Zr3SnPb2O9 in #123 by SevenNet-l3i5 (machine-learned potential) → minimum optical phonon frequency ω_min at the Γ point (imaginary modes negative) -159.6 cm^-1
Cr3MoO12 in P4mm by PET-OMat-S (machine-learned potential) → minimum optical phonon frequency ω_min at the Γ point (imaginary modes negative) -277.2 cm^-1
open-framework silicon (Si24), (001) in-plane biaxial strain of -1.5% by SCC-DFTB (tight binding) → minimum optical phonon frequency ω_min at the Γ point (imaginary modes negative) 61.64 cm^-1
AlZnLiF6 in #149 by PW91 → minimum optical phonon frequency ω_min at the Γ point (imaginary modes negative) 138.7 cm^-1